Relaxed structures from a DFT study of a Ge dangling bond (backed by three Si) near the interface of SiO2 on relaxed Si0.75Ge0.25(001)

They can include metastable forms and reference structures, such as a clean host or a free molecule. Learned potentials proposed many of the starting structures, and made any amorphous part.

A reaction's end (Ge24H6NO72Si112, net moment 1 μB), relaxed in r2SCAN:
215
Lattice="10.9898 0 0 0 10.9898 0 0.0872 0.6446 30.3031" pbc="T T T"
H 2.716 8.322 0.005
O 10.602 5.237 0.105
O 10.885 0.401 0.295
O 3.45 10.93 0.35
O 5.233 9.077 0.422
Ge 1.723 7.31 0.561
Ge 6.532 1.1 0.688
Si 4.673 4.734 0.714
Si 6.55 6.268 0.748
Si 0.948 1.546 0.842
Si 9.878 10.193 0.811
Si 9.496 4.371 0.916
Si 5.737 8.22 1.747
Si 2.72 0.388 1.802
Si 5.588 2.96 1.93
Si 2.873 5.696 1.901
Si 0.107 8.502 1.924
Si 8.237 0.168 2.115
Si 10.819 2.974 2.202
Si 8.201 5.674 2.268
Si 4.162 1.597 3.241
Si 1.532 9.827 3.243
Si 1.445 4.34 3.277
Si 4.194 7.101 3.253
Si 9.687 7.16 3.326
Si 6.922 9.645 3.295
Si 9.537 1.561 3.515
Si 6.929 4.168 3.48
Ge 5.498 0.114 4.599
Si 2.814 2.972 4.639
Si 2.853 8.47 4.641
Ge 0.061 0.136 4.67
Ge 5.494 5.647 4.68
Ge 0.049 5.702 4.667
Si 8.34 8.444 4.732
Si 8.274 2.915 4.891
Ge 6.866 1.489 6.135
Ge 1.45 1.581 6.059
Si 4.128 4.294 6.096
Si 9.684 4.323 6.124
Ge 6.944 7.038 6.084
Ge 1.458 7.101 6.065
Si 4.157 9.791 6.076
Si 9.678 9.787 6.117
Si 2.817 0.171 7.448
Si 5.535 8.443 7.433
Si 0.059 2.948 7.453
Si 5.495 2.929 7.464
Si 2.794 5.675 7.452
Si 8.313 5.665 7.481
Si 0.048 8.436 7.474
Si 8.316 11.141 7.479
Si 4.142 1.565 8.822
Si 9.668 1.572 8.802
Si 1.436 4.294 8.806
Si 6.931 4.269 8.801
Si 4.159 7.072 8.784
Si 9.651 7.067 8.822
Si 1.449 9.79 8.815
Si 6.927 9.778 8.802
Si 8.32 2.933 10.172
Si 2.807 2.954 10.175
Ge 11.01 5.641 10.18
Ge 5.521 5.66 10.156
Si 2.822 8.43 10.18
Si 8.282 8.439 10.168
Ge 0.051 11.168 10.191
Ge 5.543 11.166 10.184
Si 9.63 9.781 11.547
Ge 1.457 1.603 11.61
Ge 6.956 1.588 11.606
Si 4.15 4.295 11.569
Si 9.644 4.268 11.595
Ge 1.44 7.029 11.575
Ge 6.913 7.065 11.577
Si 4.174 9.782 11.575
Si 5.553 3.008 12.948
Si 8.281 5.652 12.93
Si 10.973 8.395 12.879
Si 2.861 11.176 12.941
Si 0.046 2.967 13.001
Si 2.787 5.608 12.975
Si 5.506 8.42 12.97
Si 8.333 11.153 12.962
Si 1.378 9.78 14.13
Si 4.257 1.597 14.288
Si 9.66 1.593 14.323
Si 6.877 4.405 14.35
Si 4.082 7.045 14.302
Si 9.655 6.983 14.275
Si 6.971 9.741 14.281
Si 1.444 4.27 14.424
Si 8.286 3.017 15.622
Si 2.645 8.418 15.556
Si 8.34 8.374 15.642
Ge 0.078 11.138 15.627
Si 2.827 2.825 15.74
Ge 5.68 11.172 15.651
Ge 0.064 5.726 15.801
Ge 5.466 5.811 15.785
Ge 3.749 10.144 16.697
Si 2.01 0.818 16.836
Si 10.119 9.34 16.843
Si 7.109 1.581 17
Si 0.88 7.701 16.962
Si 4.2 4.236 17.076
Si 6.887 7.251 17.134
Ge 9.743 4.143 17.167
H 10.748 3.081 17.634
O 8.351 0.969 17.92
O 7.518 6.126 18.124
H 3.936 9.743 18.15
O 3.266 5.066 18.194
O 6.309 8.4 18.177
Si 5.465 2.625 18.267
O 9.727 9.765 18.399
O 1.839 0.672 18.505
O 1.109 7.595 18.617
O 4.338 1.501 18.689
Si 8.728 5.418 18.923
Si 8.833 10.934 19.068
O 0.855 5.109 19.323
Si 2.893 1.505 19.413
O 2.222 2.954 19.398
Si 2.349 4.53 19.418
O 9.746 6.586 19.443
Si 6.452 9.062 19.647
O 6.082 3.132 19.683
Si 0.358 6.611 19.66
O 7.475 10.305 19.69
O 9.712 0.704 20.217
O 5.001 9.588 20.18
O 8.073 4.733 20.252
Si 6.619 4.211 20.736
O 5.53 5.403 20.833
O 6.981 7.984 20.756
O 3.134 1.06 20.939
O 2.956 4.915 20.858
O 3.782 7.38 20.878
O 0.744 6.932 21.193
Si 4.105 5.887 21.401
Si 4.186 8.859 21.383
Si 10.26 11.299 21.691
O 2.865 9.651 21.849
O 9.955 9.723 21.862
O 0.853 0.487 21.969
Si 2.438 11.198 22.111
O 6.769 3.464 22.155
Si 6.729 8.024 22.359
O 5.257 8.676 22.613
Si 0.436 6.65 22.747
O 9.444 1.127 22.822
O 6.855 6.528 22.938
O 4.051 5.845 23.014
O 10.931 5.154 23.134
O 7.825 8.912 23.132
O 10.124 7.497 23.152
Si 9.432 8.931 23.157
O 2.991 0.599 23.581
O 1.756 6.988 23.633
Si 6.349 3.102 23.664
O 4.993 2.246 23.75
Si 9.061 1.84 24.216
Si 3.106 6.324 24.238
O 7.493 2.165 24.29
O 9.913 3.18 24.363
Si 10.039 4.77 24.434
Si 7.044 5.875 24.404
O 6.205 4.489 24.498
O 9.869 9.584 24.535
Si 3.934 1.397 24.622
O 8.599 5.494 24.552
O 2.791 5.034 25.144
O 3.896 7.403 25.148
O 3.016 2.439 25.442
O 9.366 0.935 25.517
O 6.5 6.953 25.499
O 4.668 11.438 25.731
O 10.824 5.165 25.786
Si 10.061 10.507 25.802
O 0.664 10.666 26.014
Si 3.145 3.862 26.18
Si 5.131 7.52 26.194
O 5.219 9.062 26.69
O 4.594 4.041 26.882
Si 4.492 10.471 27.033
O 9.396 9.842 27.126
O 2.91 10.283 27.305
O 2.13 3.899 27.412
Si 10.559 5.139 27.369
Si 1.426 10.871 27.424
O 4.874 6.595 27.498
O 9.054 5.652 27.71
O 1.33 1.437 27.786
O 10.689 3.619 27.982
Si 5.118 5.077 28.009
O 0.645 6.167 28.023
O 6.692 4.69 28.155
Si 1.166 2.955 28.271
O 5.086 11.098 28.436
H 7.06 2.304 28.478
O 0.622 10.014 28.537
Si 10.055 9.537 28.572
Si 7.931 5.464 28.853
H 8.082 1.104 29.018
O 10.072 7.994 28.991
N 7.652 2.001 29.247
H 8.376 2.711 29.375
O 4.404 4.925 29.448
Si 0.306 6.98 29.394
O 7.363 6.833 29.522
O 9.23 10.372 29.69
O 1.551 3.025 29.828
O 8.542 4.476 30.02
Si 5.005 11.17 30.085

A reaction's end (Ge24H6NO72Si112, net moment 1 μB), relaxed in r2SCAN:
215
Lattice="10.9898 0 0 0 10.9898 0 0.0872 0.6446 30.3031" pbc="T T T"
H 2.713 8.33 0.005
O 10.65 5.197 0.126
O 10.975 0.358 0.265
O 5.196 9.075 0.395
O 3.351 10.848 0.387
Ge 6.402 1.144 0.453
Ge 1.721 7.32 0.556
Si 4.704 4.744 0.707
Si 6.583 6.303 0.724
Si 0.955 1.552 0.839
Si 9.907 10.214 0.79
Si 9.495 4.359 0.904
H 8.544 1.693 1.21
Si 5.771 8.265 1.71
Si 2.695 0.39 1.834
Si 5.595 2.928 1.919
Si 2.894 5.723 1.898
Si 0.124 8.513 1.944
Si 8.323 0.381 2.014
Si 10.826 2.973 2.213
Si 8.218 5.687 2.256
Si 4.154 1.618 3.246
Si 4.248 7.112 3.245
Si 6.955 9.768 3.207
Si 1.461 4.349 3.263
Si 9.699 7.167 3.325
Si 1.548 9.819 3.28
Si 6.964 4.148 3.453
Si 9.639 1.542 3.596
Ge 5.52 0.15 4.595
Si 2.819 2.98 4.652
Ge 5.54 5.644 4.68
Ge 0.069 5.713 4.67
Si 2.896 8.458 4.655
Si 8.343 8.511 4.682
Ge 0.138 0.129 4.76
Si 8.311 2.918 4.898
Ge 6.89 1.505 6.138
Ge 1.499 1.603 6.109
Si 4.152 4.303 6.096
Si 9.706 4.338 6.133
Ge 1.481 7.104 6.069
Ge 6.974 7.076 6.056
Si 4.194 9.804 6.076
Si 9.69 9.788 6.133
Si 5.564 8.449 7.436
Si 2.858 0.182 7.471
Si 8.326 0.162 7.491
Si 5.518 2.936 7.473
Si 0.076 2.958 7.474
Si 2.813 5.682 7.46
Si 8.332 5.696 7.476
Si 0.068 8.434 7.485
Si 4.176 1.573 8.844
Si 9.683 1.578 8.813
Si 1.456 4.303 8.821
Si 6.95 4.29 8.799
Si 4.182 7.079 8.788
Si 9.673 7.071 8.836
Si 1.468 9.799 8.819
Si 6.947 9.782 8.815
Si 8.332 2.945 10.175
Si 2.825 2.956 10.188
Ge 0.037 5.644 10.194
Ge 5.538 5.668 10.164
Si 2.837 8.434 10.184
Si 8.301 8.444 10.181
Ge 0.069 11.173 10.2
Ge 5.568 11.168 10.203
Ge 1.47 1.607 11.62
Ge 6.975 1.596 11.614
Si 4.166 4.301 11.576
Si 9.658 4.271 11.603
Ge 1.455 7.035 11.582
Ge 6.928 7.07 11.586
Si 4.188 9.785 11.581
Si 9.648 9.787 11.556
Si 8.294 5.655 12.938
Si 10.987 8.397 12.888
Si 2.872 11.176 12.948
Si 0.056 2.969 13.009
Si 5.566 3.01 12.954
Si 2.799 5.612 12.981
Si 5.517 8.423 12.978
Si 8.349 11.158 12.97
Si 1.389 9.78 14.141
Si 4.268 1.597 14.29
Si 9.671 1.594 14.333
Si 4.091 7.048 14.307
Si 9.668 6.984 14.283
Si 6.984 9.745 14.284
Si 1.451 4.274 14.428
Si 6.888 4.406 14.354
Si 8.294 3.017 15.628
Si 2.653 8.416 15.566
Si 8.347 8.374 15.645
Ge 0.084 11.135 15.634
Si 2.831 2.821 15.734
Ge 5.689 11.173 15.652
Ge 0.072 5.725 15.813
Ge 5.472 5.807 15.781
Ge 3.761 10.145 16.698
Si 2.019 0.814 16.835
Si 10.123 9.339 16.852
Si 7.113 1.582 17.003
Si 0.886 7.701 16.976
Si 4.198 4.234 17.063
Si 6.886 7.248 17.13
Ge 9.749 4.138 17.176
H 10.752 3.072 17.636
O 8.351 0.966 17.921
O 7.52 6.116 18.107
O 3.256 5.069 18.168
O 6.301 8.389 18.172
H 3.949 9.749 18.151
Si 5.461 2.627 18.259
O 9.724 9.764 18.403
O 1.845 0.66 18.5
O 1.111 7.595 18.63
O 4.34 1.5 18.687
Si 8.724 5.418 18.922
Si 8.822 10.929 19.073
O 0.846 5.104 19.295
Si 2.892 1.504 19.408
O 2.216 2.95 19.36
Si 2.341 4.526 19.392
O 9.743 6.59 19.426
Si 6.441 9.051 19.645
O 6.077 3.157 19.662
Si 0.352 6.602 19.66
O 7.46 10.297 19.676
O 9.689 0.694 20.229
O 4.988 9.578 20.171
O 8.063 4.747 20.251
Si 6.602 4.232 20.725
O 2.95 4.903 20.831
O 5.514 5.425 20.814
O 6.972 7.975 20.75
O 3.124 1.069 20.935
O 3.747 7.379 20.862
O 0.725 6.887 21.2
Si 4.082 5.888 21.385
Si 4.166 8.852 21.374
Si 10.242 11.292 21.704
O 2.851 9.655 21.833
O 0.838 0.492 21.947
O 9.953 9.716 21.884
O 6.734 3.475 22.135
Si 2.419 11.2 22.102
Si 6.717 8.013 22.356
O 5.238 8.656 22.599
O 9.431 1.123 22.832
Si 0.393 6.607 22.753
O 6.857 6.52 22.936
O 4.016 5.836 22.993
O 10.883 5.112 23.137
O 10.077 7.463 23.128
O 7.804 8.916 23.121
Si 9.414 8.911 23.166
O 2.957 0.597 23.573
Si 6.306 3.106 23.641
O 1.711 6.95 23.637
O 4.953 2.245 23.712
Si 9.01 1.816 24.229
Si 3.078 6.307 24.228
O 7.452 2.173 24.253
O 9.89 3.136 24.426
Si 7.023 5.859 24.405
O 6.157 4.49 24.477
Si 10.014 4.73 24.457
Si 3.912 1.394 24.606
O 8.571 5.452 24.572
O 9.854 9.524 24.559
O 2.791 5.021 25.145
O 3.871 7.402 25.112
O 3.008 2.436 25.438
O 9.22 0.865 25.508
O 6.473 6.938 25.492
O 4.652 11.426 25.696
O 10.829 5.152 25.782
Si 9.978 10.477 25.819
O 0.567 10.747 26.009
Si 3.152 3.853 26.183
Si 5.096 7.511 26.17
O 5.196 9.052 26.65
O 4.602 4.033 26.879
Si 4.426 10.441 26.977
O 9.361 9.774 27.141
O 2.838 10.217 27.161
O 2.148 3.885 27.421
Si 10.586 5.115 27.371
Si 1.388 10.861 27.392
O 4.809 6.596 27.473
O 9.094 5.657 27.713
O 1.394 1.414 27.823
O 10.712 3.594 27.977
Si 5.127 5.09 27.986
O 0.685 6.129 28.032
O 6.708 4.779 28.086
Si 1.187 2.937 28.28
H 6.92 1.875 28.362
O 4.925 11.052 28.41
O 0.61 9.982 28.503
Si 10.045 9.491 28.578
Si 7.947 5.487 28.832
O 10.093 7.943 28.988
N 7.458 1.925 29.215
H 8.15 2.658 29.168
O 4.447 4.937 29.447
Si 0.325 6.941 29.395
O 7.385 6.866 29.506
O 9.264 10.276 29.744
O 1.571 3.039 29.839
O 8.531 4.517 30.017
Si 4.897 11.154 30.048

A reaction's end (Ge24H6NO72Si112, net moment 1 μB), relaxed in r2SCAN:
215
Lattice="10.9898 0 0 0 10.9898 0 0.0872 0.6446 30.3031" pbc="T T T"
H 2.708 8.338 0.023
O 10.592 5.251 0.135
O 10.899 0.384 0.287
O 5.298 9.138 0.403
O 3.522 10.977 0.372
Ge 6.651 1.29 0.453
Ge 1.707 7.318 0.553
Si 4.678 4.709 0.727
Si 6.551 6.271 0.731
Si 0.949 1.537 0.832
Si 9.855 10.205 0.797
Si 9.479 4.352 0.906
Si 5.764 8.254 1.715
Si 2.741 0.413 1.79
Si 2.862 5.708 1.9
Si 0.098 8.507 1.934
Si 8.176 0.25 2.016
Si 5.589 2.912 1.954
Si 10.818 2.969 2.196
Si 8.185 5.661 2.267
Si 4.201 7.124 3.233
Si 1.534 9.842 3.235
Si 4.136 1.626 3.265
Si 1.431 4.345 3.276
Si 9.669 7.154 3.323
Si 6.931 9.7 3.254
Si 9.507 1.556 3.478
Si 6.899 4.169 3.484
Ge 5.49 0.131 4.599
Si 2.848 8.473 4.643
Ge 0.052 0.151 4.666
Si 2.779 2.97 4.666
Ge 0.036 5.707 4.675
Ge 5.486 5.67 4.691
Si 8.314 8.469 4.713
Si 8.26 2.917 4.885
Ge 6.855 1.497 6.136
Ge 1.415 1.594 6.079
Si 4.111 4.306 6.098
Si 9.665 4.327 6.128
Ge 1.448 7.108 6.065
Ge 6.931 7.064 6.084
Si 4.15 9.803 6.078
Si 9.665 9.795 6.11
Si 5.524 8.454 7.444
Si 2.796 0.183 7.451
Si 8.299 0.16 7.484
Si 5.485 2.936 7.469
Si 0.031 2.955 7.476
Si 2.778 5.687 7.463
Si 8.293 5.679 7.483
Si 0.037 8.444 7.476
Si 4.127 1.574 8.827
Si 9.645 1.577 8.818
Si 1.419 4.304 8.817
Si 6.915 4.28 8.808
Si 4.147 7.08 8.796
Si 9.638 7.074 8.826
Si 1.433 9.799 8.821
Si 6.914 9.788 8.813
Si 8.299 2.941 10.185
Si 2.792 2.961 10.184
Ge 5.507 5.669 10.168
Ge 10.995 5.651 10.191
Si 2.806 8.438 10.189
Si 8.269 8.446 10.178
Ge 0.037 11.175 10.202
Ge 5.529 11.176 10.195
Ge 1.442 1.61 11.619
Ge 6.938 1.596 11.62
Si 4.136 4.302 11.579
Si 9.63 4.275 11.604
Ge 1.426 7.036 11.585
Ge 6.901 7.072 11.586
Si 4.16 9.79 11.583
Si 9.617 9.788 11.557
Si 8.268 5.659 12.941
Si 10.961 8.403 12.891
Si 5.537 3.015 12.962
Si 11.023 2.975 13.011
Si 2.775 5.616 12.986
Si 5.493 8.427 12.98
Si 2.848 11.184 12.951
Si 8.319 11.16 12.973
Si 1.367 9.788 14.141
Si 4.243 1.603 14.301
Si 9.648 1.599 14.333
Si 9.644 6.988 14.284
Si 4.073 7.051 14.313
Si 6.959 9.747 14.291
Si 1.432 4.277 14.434
Si 6.865 4.412 14.362
Si 8.276 3.024 15.634
Si 2.635 8.425 15.565
Si 8.329 8.38 15.65
Ge 0.067 11.145 15.637
Ge 5.668 11.178 15.662
Si 2.816 2.833 15.752
Ge 0.053 5.731 15.811
Ge 5.456 5.817 15.798
Ge 3.738 10.15 16.709
Si 2 0.825 16.846
Si 10.109 9.344 16.849
Si 7.1 1.585 17.009
Si 0.87 7.706 16.97
Si 4.192 4.241 17.088
Si 6.88 7.256 17.145
Ge 9.736 4.147 17.178
H 10.743 3.085 17.638
O 8.344 0.969 17.923
O 7.515 6.13 18.13
O 3.26 5.072 18.206
O 6.305 8.405 18.187
H 3.926 9.747 18.16
Si 5.458 2.628 18.279
O 9.717 9.765 18.405
O 1.828 0.678 18.513
O 1.101 7.601 18.622
O 4.328 1.506 18.694
Si 8.723 5.423 18.934
Si 8.826 10.937 19.075
O 0.851 5.116 19.332
Si 2.884 1.51 19.422
O 2.214 2.96 19.406
Si 2.344 4.535 19.431
O 9.742 6.591 19.452
O 6.081 3.13 19.692
Si 0.354 6.619 19.67
Si 6.448 9.066 19.659
O 7.469 10.311 19.698
O 9.711 0.709 20.217
O 4.996 9.591 20.188
O 8.069 4.735 20.259
Si 6.618 4.207 20.748
O 5.527 5.396 20.846
O 6.978 7.987 20.766
O 3.126 1.061 20.945
O 2.952 4.918 20.871
O 3.785 7.379 20.882
O 0.746 6.945 21.199
Si 4.104 5.887 21.413
Si 4.182 8.859 21.391
Si 10.255 11.299 21.693
O 2.858 9.649 21.85
O 9.944 9.725 21.858
O 0.848 0.484 21.974
Si 2.433 11.196 22.119
O 6.778 3.455 22.162
Si 6.726 8.025 22.371
O 5.253 8.679 22.62
O 9.435 1.127 22.819
Si 0.44 6.661 22.755
O 6.851 6.529 22.947
O 4.05 5.851 23.024
O 10.937 5.164 23.134
O 7.822 8.913 23.141
O 10.124 7.504 23.156
Si 9.43 8.936 23.16
O 2.992 0.595 23.584
O 1.759 7.001 23.639
O 5.001 2.234 23.749
Si 6.355 3.094 23.673
Si 9.068 1.843 24.217
O 7.499 2.163 24.306
O 9.917 3.186 24.344
Si 3.106 6.333 24.25
Si 10.043 4.774 24.432
Si 7.044 5.873 24.413
O 6.207 4.485 24.5
O 9.875 9.596 24.531
Si 3.939 1.391 24.625
O 8.602 5.496 24.551
O 2.783 5.04 25.149
O 3.9 7.408 25.16
O 3.02 2.445 25.428
O 9.396 0.945 25.515
O 6.5 6.946 25.509
O 4.667 11.432 25.733
O 10.831 5.159 25.785
Si 10.078 10.511 25.801
O 0.682 10.655 26.015
Si 3.146 3.863 26.176
Si 5.135 7.521 26.209
O 5.24 9.063 26.697
O 4.592 4.047 26.877
Si 4.506 10.472 27.047
O 9.405 9.852 27.123
O 2.925 10.252 27.303
O 2.133 3.885 27.408
Si 10.563 5.107 27.368
Si 1.446 10.847 27.427
O 4.867 6.595 27.509
O 9.063 5.619 27.71
O 1.363 1.414 27.794
H 7.247 2.307 27.873
O 10.693 3.575 27.955
Si 5.124 5.073 28.009
O 0.657 6.112 28.045
O 6.695 4.69 28.126
H 7.95 0.85 28.224
Si 1.175 2.933 28.263
O 5.091 11.115 28.431
N 7.829 1.807 28.535
O 0.635 9.992 28.534
H 8.735 2.262 28.569
Si 10.067 9.517 28.564
Si 7.937 5.421 28.852
O 10.083 7.964 28.942
Si 0.301 6.956 29.39
O 4.422 4.919 29.456
O 7.369 6.801 29.517
O 9.245 10.315 29.698
O 1.543 3.028 29.823
O 8.551 4.448 30.015
Si 5.094 11.258 30.085

A reaction's end (Ge24H6NO72Si112, net moment 1 μB), relaxed in r2SCAN under constraints:
215
Lattice="10.9898 0 0 0 10.9898 0 0.0872 0.6446 30.3031" pbc="T T T"
H 2.735 8.341 0.036
O 10.64 5.238 0.132
O 10.902 0.375 0.31
O 3.472 10.96 0.366
Ge 6.633 1.153 0.499
O 5.226 9.111 0.47
Ge 1.737 7.315 0.555
Si 4.704 4.728 0.698
Si 6.577 6.298 0.739
Si 0.946 1.54 0.832
Si 9.866 10.187 0.805
Si 9.491 4.387 0.899
Si 2.731 0.407 1.801
Si 5.756 8.235 1.757
Si 5.638 2.914 1.878
Si 2.886 5.698 1.899
Si 0.124 8.497 1.932
Si 8.209 0.194 2.083
Si 10.811 2.972 2.185
Si 8.21 5.686 2.273
Si 4.185 1.613 3.231
Si 1.549 9.828 3.243
Si 1.449 4.33 3.262
Si 4.213 7.095 3.257
Si 9.703 7.155 3.334
Si 6.944 9.658 3.297
Si 9.538 1.545 3.494
Si 6.94 4.153 3.455
Ge 5.51 0.119 4.606
Si 2.824 2.962 4.639
Ge 0.08 0.139 4.676
Ge 5.516 5.636 4.686
Ge 0.065 5.693 4.674
Si 8.345 8.446 4.739
Si 2.865 8.458 4.652
Si 8.282 2.907 4.884
Ge 6.876 1.489 6.137
Ge 1.463 1.58 6.064
Si 4.136 4.289 6.098
Si 9.691 4.315 6.125
Ge 6.956 7.033 6.086
Ge 1.466 7.095 6.071
Si 4.17 9.788 6.081
Si 9.689 9.788 6.121
Si 5.549 8.434 7.439
Si 2.822 0.169 7.455
Si 0.069 2.941 7.461
Si 5.505 2.921 7.472
Si 2.802 5.673 7.46
Si 8.319 5.66 7.487
Si 0.058 8.431 7.482
Si 8.32 11.141 7.487
Si 4.151 1.559 8.83
Si 9.677 1.566 8.81
Si 1.443 4.291 8.813
Si 6.937 4.265 8.809
Si 4.17 7.066 8.793
Si 9.659 7.06 8.829
Si 1.456 9.786 8.822
Si 6.936 9.772 8.81
Si 2.813 2.947 10.183
Si 8.326 2.927 10.179
Ge 11.017 5.636 10.189
Ge 5.529 5.655 10.167
Si 2.829 8.424 10.187
Si 8.29 8.433 10.178
Ge 0.058 11.162 10.201
Ge 5.551 11.159 10.193
Ge 1.462 1.598 11.618
Ge 6.963 1.581 11.612
Si 4.156 4.289 11.576
Si 9.65 4.263 11.601
Ge 1.446 7.023 11.581
Ge 6.92 7.06 11.585
Si 4.181 9.776 11.581
Si 9.637 9.775 11.555
Si 8.287 5.646 12.937
Si 10.98 8.389 12.888
Si 2.866 11.17 12.947
Si 0.051 2.961 13.007
Si 5.558 3 12.954
Si 2.792 5.602 12.982
Si 5.512 8.415 12.977
Si 8.339 11.147 12.97
Si 1.384 9.775 14.138
Si 4.262 1.589 14.293
Si 9.666 1.586 14.33
Si 4.087 7.04 14.306
Si 9.662 6.975 14.282
Si 6.976 9.735 14.287
Si 1.447 4.264 14.43
Si 6.883 4.399 14.354
Si 8.292 3.011 15.626
Si 2.651 8.411 15.561
Si 8.344 8.367 15.646
Ge 0.084 11.132 15.634
Si 2.83 2.817 15.74
Ge 5.684 11.166 15.657
Ge 0.067 5.717 15.81
Ge 5.471 5.804 15.784
Ge 3.755 10.137 16.703
Si 2.017 0.811 16.843
Si 10.123 9.333 16.848
Si 7.114 1.576 17.004
Si 0.884 7.694 16.966
Si 4.202 4.23 17.069
Si 6.889 7.244 17.135
Ge 9.747 4.13 17.175
H 10.753 3.066 17.631
O 8.356 0.957 17.915
O 7.52 6.109 18.11
O 3.267 5.067 18.179
O 6.314 8.389 18.179
H 3.945 9.734 18.154
Si 5.468 2.624 18.264
O 9.731 9.757 18.401
O 1.849 0.664 18.509
O 1.113 7.589 18.618
O 4.346 1.494 18.68
Si 8.725 5.41 18.924
Si 8.836 10.927 19.071
O 0.856 5.099 19.3
Si 2.904 1.502 19.415
O 2.233 2.951 19.377
Si 2.352 4.528 19.405
O 9.747 6.581 19.424
O 6.076 3.152 19.671
Si 0.358 6.599 19.654
Si 6.455 9.053 19.652
O 7.477 10.297 19.684
O 9.713 0.702 20.213
O 5.002 9.583 20.174
O 8.066 4.739 20.253
Si 6.609 4.222 20.738
O 2.955 4.915 20.843
O 5.523 5.416 20.834
O 6.982 7.977 20.76
O 3.151 1.069 20.94
O 3.769 7.383 20.868
O 0.738 6.902 21.188
Si 4.093 5.893 21.4
Si 4.182 8.858 21.38
Si 10.268 11.305 21.69
O 2.867 9.66 21.84
O 0.864 0.493 21.938
O 9.956 9.733 21.87
O 6.753 3.463 22.144
Si 2.445 11.206 22.111
Si 6.726 8.021 22.366
O 5.251 8.671 22.607
Si 0.408 6.636 22.743
O 9.474 1.149 22.817
O 4.023 5.853 23.009
O 6.853 6.53 22.951
O 10.906 5.144 23.142
O 10.084 7.482 23.107
O 7.814 8.928 23.125
Si 9.423 8.928 23.154
O 2.978 0.607 23.582
O 1.723 6.998 23.623
O 4.983 2.239 23.733
Si 6.343 3.089 23.656
Si 9.058 1.833 24.219
O 7.489 2.136 24.239
Si 3.077 6.341 24.233
O 9.892 3.18 24.405
Si 7.029 5.869 24.419
O 6.202 4.477 24.486
Si 10.023 4.769 24.456
O 9.877 9.541 24.544
Si 3.925 1.409 24.624
O 8.589 5.504 24.578
O 2.755 5.058 25.142
O 3.869 7.433 25.123
O 3.011 2.47 25.421
O 9.351 0.901 25.498
O 6.459 6.938 25.507
O 4.641 11.45 25.736
O 10.831 5.177 25.79
Si 10.05 10.483 25.803
O 0.652 10.657 26.014
Si 3.137 3.886 26.171
Si 5.093 7.541 26.184
O 5.218 9.082 26.66
H 6.75 2.277 26.907
O 4.582 4.1 26.857
Si 4.484 10.48 27.036
O 9.395 9.815 27.13
O 2.9 10.269 27.296
O 2.134 3.893 27.413
Si 10.575 5.14 27.375
Si 1.421 10.862 27.42
O 4.786 6.646 27.496
O 9.091 5.688 27.725
O 1.331 1.43 27.778
O 10.694 3.62 27.983
Si 5.108 5.129 27.983
O 0.683 6.148 28.035
O 6.689 4.848 28.085
Si 1.165 2.947 28.262
O 0.62 10.013 28.541
O 5.06 11.062 28.454
Si 10.056 9.52 28.575
H 7.701 1.18 28.729
Si 7.938 5.51 28.838
O 10.101 7.976 28.99
N 7.504 2.085 29.142
H 8.366 2.614 29.174
O 4.422 4.95 29.439
Si 0.328 6.966 29.392
O 7.401 6.893 29.534
O 9.235 10.313 29.716
O 1.551 3.013 29.822
O 8.523 4.535 30.024
Si 5.033 11.201 30.092
